Computed values

Task: estimate the rev-vdW-DF2 result for Al_Zn in tetragonal intermetallic V₂Ir₃Zn (space group P4/mmm) (sublattice concentration 1/4) (remark: doubtful: it includes the strain energy of another functional's geometry).
Answer: substitution energy E_sub -1.23 eV

Task: estimate the r²SCAN result for Cd substituting for Nb in Sr2AlNbO6 (space group Fm-3m) (1 in 4).
Answer: substitution energy E_sub 12.60 eV

Q: What does MACE-MPA-0 (machine-learned potential) give for Nb substituting for Ta in YTaGe (space group I4/mmm) (1 in 10)?
A: The substitution energy E_sub is -0.25 eV.

Task: estimate the HSE06 result for Cs_K (10-fold site) in tetragonal K₅PdO₂Br (space group P4/mmm) (sublattice concentration 1/20) (remark: doubtful: it includes the strain energy of another functional's geometry).
Answer: substitution energy E_sub 0.17 eV

Task: estimate the LAK result for Pb substituting for Al (next to 6 Al and 6 Co) in Co2Al5 (space group P63/mmc) (1 in 20) (remark: doubtful: it includes the strain energy of another functional's geometry).
Answer: substitution energy E_sub 4.37 eV

Q: What does rVV10 give for Te_S in monoclinic tin sulfide SnS₂ (space group C2/m) (sublattice concentration 1/24)?
A: The substitution energy E_sub is 0.64 eV.

Q: What does LDA give for As_Si (site 2 of 2) in monoclinic Pt₄Ni₂GeSi₂ (space group Pm) (sublattice concentration 1/8) (remark: doubtful: it includes the strain energy of another functional's geometry)?
A: The substitution energy E_sub is 1.97 eV.

Q: What does PBEsol give for Sb substituting for Sn (site 4 of 6) in Sn6Ge5Si (space group P3m1) (1 in 24)?
A: The substitution energy E_sub is 0.20 eV.

Q: What does r²SCAN+SOC give for Bi_Sn in hexagonal Nb₄SnC₂P (space group P6̄m2) (sublattice concentration 1/4)?
A: The substitution energy E_sub is 0.94 eV.

Q: What does r²SCAN give for Au_Mn in Heusler MnCo₂Si (sublattice concentration 1/8)?
A: The substitution energy E_sub is 2.78 eV.

Q: What does PBEsol give for Cd_Al in tetragonal iron aluminum boride FeAl₂B₂ (space group P4/mbm) (sublattice concentration 1/16)?
A: The substitution energy E_sub is 2.77 eV.

Q: What does PBEsol give for Os_Fe (site 3 of 5) in triclinic iron oxide Fe₁₀O₁₁ (space group P1̄) (sublattice concentration 1/20) (remark: not the ground state)?
A: The substitution energy E_sub is 2.46 eV.

Task: estimate the mBEEF result for Cl_N (3-fold site) in hexagonal barium hafnium nitride BaHf₃N₄ (space group P6₃/mmc) (sublattice concentration 1/24) (remark: doubtful: it includes the strain energy of another functional's geometry).
Answer: substitution energy E_sub 1.98 eV

Q: What does PBEsol give for Al substituting for Ni (10-fold site) in PtPd3Ni4Si8 (space group Pm) (1 in 8)?
A: The substitution energy E_sub is 2.14 eV.

Q: What does BEEF-vdW give for Ge_O (6-fold site) in tetragonal SrRuO₃ (space group I4/mcm) (sublattice concentration 1/24) (remark: doubtful: it includes the strain energy of another functional's geometry)?
A: The substitution energy E_sub is 6.00 eV.

Q: What does LDA give for Ir_Pt in tetragonal intermetallic PtAl₅ (space group I4/mcm) (sublattice concentration 1/4) (remark: doubtful: it includes the strain energy of another functional's geometry)?
A: The substitution energy E_sub is -0.09 eV.

Q: What does r²SCAN give for Se substituting for S in Pd3S4 (space group Fd-3m) (1 in 32)?
A: The substitution energy E_sub is 0.10 eV.

Task: estimate the LDA result for S substituting for P in CoPSe (space group Pca21) (1 in 8) (remark: doubtful: it includes the strain energy of another functional's geometry).
Answer: substitution energy E_sub 0.26 eV

Task: estimate the SevenNet-l3i5 (machine-learned potential) result for N_S (4-fold site) in rhombohedral palladium sulfide Pd₃S₈ (space group R3̄) (sublattice concentration 1/24).
Answer: substitution energy E_sub 1.76 eV

Task: estimate the MACE-MPA-0 (machine-learned potential) result for As substituting for Zn (6-fold site) in Zn2TiO4 (space group P4322) (1 in 8).
Answer: substitution energy E_sub 2.39 eV

Q: What does PBEsol give for Ti_Sc in tetragonal intermetallic La₃ScZn₄ (space group P4/mmm) (sublattice concentration 1/4)?
A: The substitution energy E_sub is 0.58 eV.

Q: What does PBEsol give for Mn_Ag (next to 3 Ag and 5 Te) in triclinic Ag₂Te₂Se (space group P1̄) (sublattice concentration 1/12)?
A: The substitution energy E_sub is 0.39 eV.

Task: estimate the r²SCAN+rVV10 result for Zn_Co (next to 9 Co and 3 Rh) in trigonal intermetallic RhCo₂Ag (space group P3m1) (sublattice concentration 1/18) (remark: doubtful: it includes the strain energy of another functional's geometry).
Answer: substitution energy E_sub -0.22 eV

Q: What does r²SCAN+SOC give for Sb_Ge (site 6 of 8) in monoclinic tin germanide SnGe₂ (space group Cm) (sublattice concentration 1/24) (remark: doubtful: it includes the strain energy of another functional's geometry)?
A: The substitution energy E_sub is 0.52 eV.